* amorphous InGaZnO₄ (a-InGaZnO₄), O atom (bonded to 2 In and 1 Ga at 1.83 to 2.18 Å), defect-free quenched configuration #6: HSE06 on r2SCAN geometries (remark: such values missed their lab check; a learned potential made the glass) ¹⁷O quadrupolar coupling constant C_Q 5.69 MHz
* a-In-Ga-O (cation ratio In:Ga = 3:1), O atom (bonded to 2 In and 2 Ga; 3.39 Å from the defect) at interstitial H (charge +1; as a hydroxyl; nearest metals Ga at 2.4 Å, In at 2.5 Å, Ga at 2.5 Å, In at 2.5 Å and In at 2.6 Å): LAK on r2SCAN geometries (remark: such values missed their lab check; a learned potential made the glass; the structure isn't a minimum in HSE06) ¹⁷O quadrupolar coupling constant C_Q 2.98 MHz
* amorphous oxide with a metal composition of In:Ga:Zn = 3:1:1, O atom (bonded to 1 Ga and 2 Zn; 1.65 Å from the defect) at interstitial H (charge +1; as a hydroxyl; nearest metals Zn at 2.4 Å, Zn at 2.4 Å, In at 2.6 Å, Zn at 2.8 Å and Zn at 2.9 Å): HSE06 on r2SCAN geometries (remark: such values missed their lab check; a learned potential made the glass) ¹⁷O quadrupolar coupling constant C_Q -3.98 MHz
* amorphous In-Ga-Zn oxide (In:Ga:Zn = 10:1:1), O atom (bonded to 4 In at 2.16 to 2.29 Å), defect-free, quenched sample 2: HSE06 on r2SCAN geometries (remark: such values missed their lab check; a learned potential made the glass) ¹⁷O quadrupolar coupling constant C_Q -3.54 MHz
* a-In-Ga-O (cation ratio In:Ga = 1:5), O atom (bonded to 3 Ga at 1.85 to 2.03 Å), defect-free quenched configuration #1: LAK on r2SCAN geometries (remark: such values missed their lab check; a learned potential made the glass) ¹⁷O quadrupolar coupling constant C_Q 3.11 MHz
* amorphous In-Ga-Zn oxide (In:Ga:Zn = 3:2:1), O atom (bonded to 1 In, 1 Ga and 1 Zn at 1.83 to 2.22 Å), defect-free, quenched sample 1: r2SCAN with semicore states (remark: such values missed their lab check; a learned potential made the glass) ¹⁷O quadrupolar coupling constant C_Q 5.62 MHz
* amorphous Ga₂O₃ (a-Ga₂O₃), O atom (bonded to 3 Ga at 1.82 to 1.91 Å) (the higher in coupling of 2 such), defect-free quenched configuration #2: HSE06 on r2SCAN geometries (remark: such values missed their lab check; a learned potential made the glass) ¹⁷O quadrupolar coupling constant C_Q 5.32 MHz
* a-In-Zn-O (cation ratio In:Zn = 2:1), O atom (bonded to 2 In and 2 Zn; 2.66 Å from the defect) at interstitial H (charge -1; as H on metal; nearest metals Zn at 1.6 Å, Zn at 1.7 Å, In at 3.0 Å, Zn at 3.3 Å and In at 3.4 Å): HSE06 on r2SCAN geometries (remark: such values missed their lab check; a learned potential made the glass; usually not the lowest form at this charge; the sign means little, as η is near 1) ¹⁷O quadrupolar coupling constant C_Q 3.15 MHz
* amorphous oxide with a metal composition of In:Ga:Zn = 5:1:6, O atom (bonded to 1 In, 1 Ga and 2 Zn; 2.68 Å from the defect) at an O vacancy holding two H (charge 0; as two H on metals; the missing O was bonded to 1 In, 1 Ga and 1 Zn; nearest metals Zn at 1.9 Å, Ga at 1.9 Å, In at 2.3 Å, Zn at 3.4 Å and Zn at 3.5 Å): r2SCAN (remark: such values missed their lab check; a learned potential made the glass) ¹⁷O quadrupolar coupling constant C_Q 2.83 MHz, ηQ 0.78
* amorphous In-Ga-Zn oxide (In:Ga:Zn = 1:1:2), O atom (bonded to 1 In, 1 Ga and 2 Zn; 3.95 Å from the defect) at interstitial H (charge -1; as a hydroxyl; nearest metals In at 2.5 Å, In at 2.6 Å, Zn at 2.6 Å, Zn at 2.8 Å and In at 2.9 Å): HSE06 on r2SCAN geometries (remark: such values missed their lab check; a learned potential made the glass; metals trap two of the electrons, and in HSE06 such forms are almost never as stable as charge +1) ¹⁷O quadrupolar coupling constant C_Q 2.81 MHz
* amorphous oxide with a metal composition of In:Ga:Zn = 2:1:1, O atom (bonded to 2 In and 1 Ga at 1.80 to 2.19 Å), defect-free quenched configuration #1: HSE06 on r2SCAN geometries (remark: such values missed their lab check; a learned potential made the glass) ¹⁷O quadrupolar coupling constant C_Q 5.69 MHz
* amorphous In₂O₃ (a-In₂O₃), O atom (bonded to 4 In at 2.11 to 2.22 Å), defect-free quenched configuration #1: HSE06 on r2SCAN geometries (remark: such values missed their lab check; a learned potential made the glass) ¹⁷O quadrupolar coupling constant C_Q 2.06 MHz
* amorphous oxide with a metal composition of In:Ga:Zn = 1:3:2, O atom (bonded to 2 Ga and 1 Zn at 1.85 to 2.04 Å) (the lower in coupling of 2 such), defect-free quenched configuration #7: r2SCAN (remark: such values missed their lab check; a learned potential made the glass) ¹⁷O quadrupolar coupling constant C_Q 4.12 MHz, ηQ 0.71
* amorphous oxide with a metal composition of In:Ga:Zn = 2:3:1, O atom (bonded to 1 In and 2 Ga; 2.79 Å from the defect) at an O vacancy holding one H (charge +1; as H on metal; the missing O was bonded to 2 In and 1 Ga; nearest metals Ga at 1.7 Å, In at 2.1 Å, In at 3.3 Å, In at 3.5 Å and Ga at 3.6 Å): r2SCAN (remark: such values missed their lab check; a learned potential made the glass) ¹⁷O quadrupolar coupling constant C_Q 5.40 MHz, ηQ 0.72
* a-In-Zn-O (cation ratio In:Zn = 1:1), O atom (bonded to 2 In and 2 Zn at 1.90 to 2.24 Å), defect-free quenched configuration #3: HSE06 on r2SCAN geometries (remark: such values missed their lab check; a learned potential made the glass) ¹⁷O quadrupolar coupling constant C_Q -1.66 MHz
* a-In-Ga-O (cation ratio In:Ga = 1:1), O atom (bonded to 3 In and 1 Ga; to 2 In and 1 Ga without the defect; 3.97 Å from the defect) at an O vacancy holding one H (charge +1; as H on metal; the missing O was bonded to 2 In and 1 Ga; nearest metals In at 1.8 Å, In at 2.0 Å, Ga at 2.8 Å, In at 3.6 Å and Ga at 3.7 Å): r2SCAN (remark: such values missed their lab check; a learned potential made the glass; includes a lasting rearrangement of the glass) ¹⁷O quadrupolar coupling constant C_Q -2.22 MHz, ηQ 0.15